First-principles data

Formula  System  Theory  Remark  Stable charge across the gap of amorphous InGaZnO4 [e]
H_i near the amorphous SiO2/amorphous InGaZnO4 interface, model 2  depth of 0.2 Å in amorphous InGaZnO4 from interface 1, 1 O neighbor(s) in charge state +1, 1 In and 1 Zn neighbor(s) in charge state -1  HSE06 hybrid DFT  one site in one model; shallow levels aren't counted; includes a wider rearrangement of the stack  1